Calculated properties

formula  space group  system  theory  remark  result  expt.
Zn2Ge2As3P  C2, no. 5  Sb_Ge  DD-RSH-CAM  -  transition level above valence band (+1/0) 1.34 eV; transition level below conduction band (+1/0) 0.13 eV  -
TlSbP2Se6  P21  self-trapped electron  r2SCAN+rVV10  -  trapping energy 0.22 eV; level below conduction band 0.89 eV; distortion energy 0.67 eV  -
alpha-Al2O3  R-3c  Ge on Al's site next to a vacancy of O  HSE06 hybrid DFT  Ge_Al–v_O can rearrange into a lower defect  net spin moment (charge +3) 0 μB; net spin moment (charge +1) 0 μB; net spin moment (charge 0) 1 μB; net spin moment (charge -1) 0 μB; net spin moment (charge -2) 1 μB  -
La3AlCrS7  P21  (100) surface, ending in La over LaS2, from the bulk band edges  r2SCAN meta-GGA  -  ionization energy 3.0 eV  -
Ba4Mo3O10  I4/mmm, no. 139  -  r2SCAN meta-GGA  -  volume 14 Å³/atom  -
Ca2VO4Cl  Pbcm, no. 57  v_V, growth conditions most conducive to defect formation  r2SCAN with HSE06 band edges  further charges may be stable  formation energy with Fermi level at valence band top (charge +2) 1.36 eV; formation energy with Fermi level at valence band top (charge +1) 2.76 eV; formation energy with Fermi level at valence band top (charge 0) 4.79 eV; formation energy with Fermi level at valence band top (charge -1) 7.70 eV; formation energy with Fermi level at valence band top (charge -2) 10.97 eV; formation energy with Fermi level at valence band top (charge -3) 14.72 eV  -
Cu3NbSe2S2  Cmm2  N on S's site  HSE06 hybrid DFT  -  transition level above valence band (0/-1) 0.58 eV; transition level below conduction band (0/-1) 1.74 eV  -
3C-silicon carbide  F-43m, no. 216  (100) facet, Si-terminated, with C beneath, from the bulk band edges  HSE06 hybrid DFT  -  ionization energy 6.8 eV  SiC (cubic, F-43m): ionisation energy = 7 eV (photoemission threshold)
BaCuScSe3  Cmcm, no. 63  (011) facet, Cu-terminated, with 2 Se beneath, from the bulk band edges  r2SCAN meta-GGA  -  ionization energy 5.0 eV  -
LaScGe  I4/mmm, no. 139  (101) facet, terminated by half a plane of Sc, with La beneath  r2SCAN meta-GGA  -  tensile surface stress averaged over directions 1.3 N/m  -
KGdS2  R-3m, no. 166  (0001) facet, terminated by half a plane of K, with S beneath  r2SCAN+rVV10  -  tensile surface stress averaged over directions -0.1 N/m  -
2H-niobium diselenide  -  dilute Al impurity  r2SCAN+rVV10  it replaces Nb  heat of solution at saturation 1.77 eV; change of volume 0.0 Å³ per solute atom  -
Mg2ZnN2  I4/mmm, no. 139  N_Zn, Δμ from equilibrium with the host's decomposition products  r2SCAN with HSE06 band edges  further charges may be stable  formation energy with Fermi level at valence band top (charge +3) 0.26 eV; formation energy with Fermi level at valence band top (charge +2) 0.73 eV; formation energy with Fermi level at valence band top (charge +1) 1.05 eV  -
Sr3Pd2Sn4  C2/m, no. 12  (001) facet, Sr-terminated, with Sn beneath  r2SCAN meta-GGA  -  outer atoms move out from slab middle (Sr) 0.14 Å  -
Y(SeO3)F  P21/m  Cl on O's site, site 2e at 0.08 0.25 0.48  HSE06 hybrid DFT  -  transition level above valence band (+1/0) 2.32 eV; transition level below conduction band (+1/0) 3.18 eV; transition level above valence band (0/-1) 3.27 eV; transition level below conduction band (0/-1) 2.23 eV  -
baddeleyite-type hafnium oxide  -  Mg_Hf  PBE0  -  transition level above valence band (0/-2) 1.70 eV  -
Y5Ge2O12  C2/m, no. 12  (11-2) facet, O-terminated, with GeO4, O and 5 Y beneath  r2SCAN meta-GGA  -  surface energy 0.9 J/m2  -
MnCoAl12  Amm2, no. 38  (100) facet, terminated by half a plane of Al, with 2 Al beneath  r2SCAN meta-GGA  -  work function 4.4 eV  -
Ba5ZrN4F2  Amm2, no. 38  (010) facet, F-terminated, with 2 Ba beneath  r2SCAN meta-GGA  The ionisation energy lies outside the usual range, so it may be wrong  empty surface states below conduction bottom 0.82 eV; tensile surface stress averaged over directions 0.7 N/m  -
Sr3W2O9  C2/c, no. 15  vanadium at the W position  DD-RSH-CAM  -  transition level above valence band (0/-1) 2.29 eV; transition level below conduction band (0/-1) 3.16 eV; transition level above valence band (-1/-2) 3.28 eV; transition level below conduction band (-1/-2) 2.18 eV  -
Mg5(BO3)3F  Pnma, no. 62  Cl_O, 8d site (0.01, 0.14, 0.81)  r2SCAN with HSE06 band edges  -  zero phonon line (hole capture at charge -1) 4.83 eV; relaxation energy (hole capture at charge -1) 1.99 eV; mean phonon energy (hole capture at charge -1) 113 meV; lower bound on the Huang Rhys factor (hole capture at charge -1) 17.6; classical barrier to nonradiative capture (hole capture at charge -1) 1.01 eV; emission peak if radiative (hole capture at charge -1) 2.84 eV  -
Sn5Se4  P2_1/c, no. 14  (001) facet, Sn-terminated, with Se beneath  r2SCAN+rVV10  -  filled surface states above valence top 0.13 eV; tensile surface stress averaged over directions 0.0 N/m  -
ScTaGe  P4/nmm, no. 129  (001) facet, Sc-terminated, with Ge beneath  r2SCAN meta-GGA  -  work function 2.6 eV  -
ZnGa2O4 (zinc gallate)  Imma, no. 74  Si_Ga, Wyckoff position 4e at (0, 0.25, 0.63)  r2SCAN with HSE06 band edges  -  transition level above valence band (+1/0) 3.34 eV; transition level below conduction band (+1/0) 0.03 eV  -